First-principles data

| Crystal | Symmetry | System | Functional | Remark | Result |
|---|---|---|---|---|---|
| amorphous In-Zn oxide (In:Zn = 2:1) | - | Zn atom (neighbours O at 1.90, 1.92 and 2.00 Å; H at 1.76 Å; nearest metal Zn at 3.13 Å; 1.76 Å from the defect) at an O vacancy holding one H (charge +1; as H on metal; the missing O was bonded to 3 In and 1 Zn; nearest metals Zn at 2.2 Å, In at 2.2 Å, In at 2.3 Å, In at 2.3 Å and Zn at 3.4 Å) | r2SCAN ΔSCF | not checked against measurements; a learned potential made the glass; without the cell's charged background, about 0.2 eV higher per unit of positive charge | ΔE_B(Zn 2p) with respect to the pristine-film Zn average 0.18 eV |
| gaseous Te(tBu)⁻ | - | singlet, anion of: (tert-butyl)tellurium | ωB97X-D3(BJ) | - | tellurium–carbon distance (centre to ligand) 2.182 Å |
| a 6-atom Zn cluster on Si(111), with one H on each top Si atom | - | unreacted with the surface | r2SCAN+rVV10 | this method missed its lab check; a larger cell may hold a lower, longer shape; rests on an intact structure that is metastable against reacting with the surface | energy of the heaped or upright form less the flat-lying form 0.00 eV |
| gas-phase dissociative ionization e⁻ + MoCpH(CO)3 → MoCpH(CO)2⁺ + CO + 2 e⁻ | - | - | r2SCAN-D4//ωB97X-D3(BJ) | not checked against measurements | thermodynamic threshold (T = 0 K) 9.69 eV |
| Ru(CH3C(CH2)C(CH2)CH2) adsorbed on Ru/Si-terminated CsCl-type RuSi(110) | - | - | rev-vdW-DF2 | this method missed its lab check | formation energy E_f with respect to solid ruthenium and gaseous CH4 and H2 5.64 eV |
| SiHCl3 adsorbate on Si-terminated CoSi2(111) bearing 9.0 Cl atoms nm⁻² | - | slab area 1.12 × 10⁻¹⁴ cm² per cell | r2SCAN+rVV10//rev-vdW-DF2 | the same calculation in rev-vdW-DF2 missed its lab check on clean surfaces; the surface itself rearranges; may include a further rebuilding of the surface | adsorption energy E_ads (negative = bound) -0.32 eV; E_ads − E_ads(clean surface), positive if weaker 0.09 eV |
| the reaction SiI2OC(CH3)(CHC(CH3)(O))* → SiIOC(CH3)(CHC(CH3)(O))* + I* on Si-terminated PtSi(011) (axes b < a < c) | - | - | harmonic transition-state theory on r2SCAN+rVV10//rev-vdW-DF2 | the same calculation in rev-vdW-DF2 missed its lab check on barriers | lg(k_fwd/s⁻¹) at 200 °C 10.6; lg(k_fwd/s⁻¹) at 300 °C 11.0; lg(k_fwd/s⁻¹) at 400 °C 11.3; log10 of the reverse rate constant in s⁻¹ at 300 °C, per site at unit coverages 6.2 |
| h-BN | P63/mmc | interstitial H next to interstitial H, at the measured lattice, charge 0, atom: B with 3 N at 1.45 Å, 2.3 Å from the defect | r²SCAN | - | ground-state partial charge on boron from Bader analysis 2.22 e; shift in the QTAIM atomic charge of B from its value in the defect-free crystal 0.00 e |
| tetragonal (P42/nmc) Hf0.5Zr0.5O2 with Y on 6.25% of the cation sites and compensating vacancies on 1.56% of the O sites | - | clamped to the polar phase's (001) plane at +1% biaxial strain, in its own lowest orientation, one quasi-random Hf15Zr15Y2O63 cell | r2SCAN+rVV10 | not checked against measurements; the tetragonal cell is distorted, and is tetragonal only on average | calculated energy band gap (counting any defect levels) 4.55 eV |
| an isolated pair of neutral I and Hf atoms | - | lowest electronic state found, relative to the separate atoms | scalar-relativistic CCSD(T) | not checked against measurements; lacks spin-orbit coupling, which matters here | V(r = 1.1 Å) 197.1 eV; V(r = 1.2 Å) 131.5 eV; V(r = 1.3 Å) 88.95 eV; V(r = 1.4 Å) 60.62 eV; V(r = 1.5 Å) 41.10 eV; V(r = 1.6 Å) 27.29 eV |
| nickel monoaluminide | Pm-3m | Zr diffusion by exchange with a vacancy, occupying the Al lattice site, associated with a missing Al atom | PBEsol on r2SCAN geometries | not checked against measurements | vacancy–solute binding energy, positive for attraction 0.52 eV |
| gaseous SiCl3(NHMe) | - | name: trichloro(methylamino)silane | ωB97X-D3(BJ) | - | ZPE 1.657 eV |
| Ge–H bond cleavage in the germanium cluster model Ge(GeH3)2(OH)-H by HF2⁻ in aqueous solution | - | 1 M etchant, 3 more waters treated explicitly, associative channel | ωB97M-V/SMD//B3LYP-D4 | this method missed its lab check; no saddle was found, so a constrained structure stands in for it | first transition-state free energy referenced to the reactants at infinite separation (germanium–fluorine bond formation, 25 °C) 57.9 kJ mol⁻¹ |
| the reaction CH3NCCH2* → CH3NCCH* + H* on Ru(10-11) | - | - | rev-vdW-DF2 | - | C-H bond length in the transition state (breaking bond) 1.57 Å; imaginary frequency of the transition state (magnitude, rigid slab) 913 cm^-1; Q_ads^TS (Bader, net) -0.76 e; ZPVE correction to the forward barrier height -0.16 eV |
| a rearranged form of amorphous Al2O3 with F, after replacing 3.6 O per nm² by 2 F each | - | 1.11 nm² cell | HSE06//r2SCAN+rVV10 | a rebuilt layer, which a real surface needn't reach; one patch of a glass that a learned potential made | valence band edge of the top half of the slab, referenced to the vacuum level -10.11 eV; LUMO level of the upper half of the slab relative to vacuum -3.42 eV |
| gas-phase reaction TeH(NMe2) → Te + HNMe2 | - | - | CCSD(T)//PBE0-D3(BJ) | not checked against measurements; the products need a change of spin | Δ‡H at 298 K (one step) 131.6 kJ mol⁻¹ |
| substitutional W at the Co site 4.1 Å below the Al/Co-terminated CoAl(110) surface | - | - | BEEF-vdW on rescaled rev-vdW-DF2 geometries | the same calculation in rev-vdW-DF2 missed its lab check on pure metals | energy to replace one cobalt atom with tungsten, using solid tungsten and ferromagnetic solid cobalt as reservoirs 2.97 eV |
| beta-Si3N4 | P63/m | As on N's site, charge -3, spin 1/2, on the N site with 3 Si at a mean 1.74 Å, about C1 symmetry, nucleus: Si with 4 N at 1.71 to 1.75 Å, 3.44 Å from the atom with the most spin | DD-PBE0 on HSE06 geometries | this charge is never the stable one | local spin population from Voronoi analysis 0.007 electrons |
| clean Mo(110) surface | - | C atom (bonded to 3 H and N; one of 8 alike) of intact adsorbed Zr(NMe2)4, adsorbate coverage of 0.89 per nm² | r2SCAN ΔSCF on r2SCAN+rVV10 geometries | not checked against measurements | C 1s CLS vs. C bonded to 3 H and N in gaseous tetrakis(dimethylamido)zirconium(IV), aligned to the vacuum level by adding the adsorbate-free slab's work function -0.70 eV; initial-state part of the C 1s shift (relative to C bonded to 3 H and N in gaseous Zr(NMe2)4, after adding the adsorbate-free surface's work function) 1.79 eV; final-state (screening) part of the C 1s shift (relative to C bonded to 3 H and N in gaseous Zr(NMe2)4, after adding the adsorbate-free surface's work function) -2.49 eV |
| clean TiN(100) | - | reaction [C4H9S]* + MoO2Br2 → Br* + [C4H9S]MoO2Br* at a full inhibitor layer of butanethiol (bound by BuSH → C4H9S* + ½ H2; 5.6 per nm²), less one molecule per cell,, 1.78 nm² of surface per supercell | r2SCAN+rVV10 | not checked against measurements; a higher saddle may lie on the way; from a constrained structure, not a true saddle; the reference layer relaxed to a lower form; the top may be a constrained point on the way into the layer | TS energy relative to separated reactants -0.28 eV |
| single molybdenum adatom on the (110) surface of tungsten with half a monolayer of oxygen ordered (2×1) in threefold hollow sites | - | - | r2SCAN+rVV10 | this method missed its lab check on barriers; the adatom is metastable, as it's lower once it enters or rearranges the surface; it may sink or react before it hops | hopping barrier along the easiest diffusion direction 0.945 eV; hopping diffusion barrier E_hop along the next-easiest direction after the easiest 1.599 eV |
| gas-phase reaction Al(CH3)BrCl → Al(CH3)Br + Cl | - | - | optB88-vdW//PBE0-D3(BJ) | not checked against measurements | ΔH_298K of reaction 471.3 kJ mol⁻¹ |
| CH3C(O)CHC(CH2)O on a NiSi(010) surface terminated by both Ni and Si atoms (indexed with b < a < c) | - | - | rev-vdW-DF2 | this method missed its lab check | E_form (ref. CH4(g), H2O(g), H2(g)) 2.98 eV |
| decomposition of adsorbed Al(CH3CH(CH2)CH3)I to adsorbed AlI and CH3CH(CH2)CH3 on the Al/Sc termination of Al3Sc(111) | - | - | harmonic transition-state theory on rev-vdW-DF2 | this method missed its lab check on barriers | lg(k_fwd/s⁻¹) at 200 °C -0.3; lg(k_fwd/s⁻¹) at 300 °C 2.0; lg(k_fwd/s⁻¹) at 400 °C 3.6; log10 of the reverse rate constant in s⁻¹ at 300 °C, per site at unit coverages 6.2 |
| an isolated pair of neutral S and Sb atoms | - | lowest electronic state found, classical scattering by the repulsive part of the potential, by centre-of-mass energy | scalar-relativistic ωB97M-V | not checked against measurements | diffusion cross section at 100 eV 4.32 Å²; diffusion cross section at 300 eV 2.56 Å²; diffusion cross section at 1000 eV 1.33 Å²; diffusion cross section at 3000 eV 0.638 Å² |
| low-density amorphous InGaZnO4 (5.53 g/cm³) | - | O atom (bonded to 2 In and 1 Ga; 2.13 Å from the defect) at interstitial H (charge +1; as a hydroxyl; nearest metals In at 2.6 Å, In at 2.6 Å, In at 2.7 Å, Ga at 2.8 Å and Ga at 2.8 Å) | r²SCAN | such values missed their lab check; a learned potential made the glass; includes a lasting rearrangement of the glass | ¹⁷O NMR quadrupolar coupling parameter C_Q 5.48 MHz; quadrupolar asymmetry parameter η_Q 0.09 |
| amorphous oxide with a metal composition of In:Ga:Zn = 1:2:1 | - | O atom (of a hydroxyl; neighbours Zn at 1.92 Å (which has 4 O), Zn at 1.99 Å (5 O); H at 0.964 Å; 0.96 Å from the defect) at interstitial H (charge +1; as a hydroxyl; nearest metals Zn at 2.4 Å, Zn at 2.5 Å, Zn at 2.7 Å, Ga at 3.1 Å and Ga at 3.1 Å), broadening = 1 eV, energy calibrated to expt. ZnO peak | LAK with a full core hole on r2SCAN geometries | such values missed their lab check; a learned potential made the glass | O K-edge XANES onset energy at σ = 0.25 Mb 532.90 eV; spectral centroid E_c of the oxygen K-edge absorption in the range 528 to 548 eV 539.04 eV; energy of the 1st of 2 peaks in the oxygen K-edge X-ray absorption spectrum 535.5 eV; E_peak (O K-edge XAS, 2nd of 2 peaks) 539.5 eV |
| aluminum nitride | F-43m | slip by 1/2[1-10] on the (111) plane, glide-set slip | PBEsol on r2SCAN geometries | not checked against measurements | unstable stacking fault energy γ_usf with in-plane relaxation also allowed 2172 mJ/m² |
| aqueous complexation reaction [In(H2O)6]3+ + C2H3N3 = [In(C2H3N3)(H2O)5]3+ + H2O | - | ligand, in any protonation state: 1,2,3-triazole | ωB97M-V/SMD//B3LYP-D4 with no outer waters | this method missed its lab check; the method's mean absolute error on like measurements is 8.1 log units | log10 of the stability constant at 25 °C 1.9; standard Gibbs free energy change for the reaction at 25 °C -11.1 kJ mol⁻¹ |
| bare Pt(111) | - | reaction MoO2Cl2 → MoO2Cl* + Cl* at a full inhibitor layer of ethanol (bound by EtOH → C2H5O* + ½ H2; 4.2 per nm²), 1.67 nm² cell, gas at 10 Pa | transition-state theory on optB88-vdW//r2SCAN+rVV10 | not checked against measurements; from a constrained structure, not a true saddle; the inhibitors move aside, over an unknown barrier; the product can fall back, so it assumes a further step that takes 1 s; the reference layer relaxed to a lower form; the top may be a constrained point on the way into the layer; with estimated vibrations | log10 of the net rate per site in s⁻¹ at 250 °C, ignoring competing reactions -10.3; log10 of the net rate per site in s⁻¹ at 400 °C, ignoring competing reactions -10.9; log10 of the net rate per site in s⁻¹ at 550 °C, ignoring competing reactions -11.3 |
| WF6 adsorbed on fluorinated monoclinic HfO2(001), with 7.6 bridging F per nm² | - | coverage 0.95 per nm², intact | rev-vdW-DF2//r2SCAN+rVV10 | not checked against measurements; one of several forms of this termination; the surface is metastable, as it has a lower form | adsorption energy (negative if bound) -0.94 eV |
| isolated neutral S–Br diatomic system | - | lowest electronic state found, interaction energy divided by the bare nuclear Coulomb repulsion | scalar-relativistic r2SCAN | not checked against measurements | screening function at r = 1.8 Å -0.000250; screening function at r = 2 Å -0.000648 |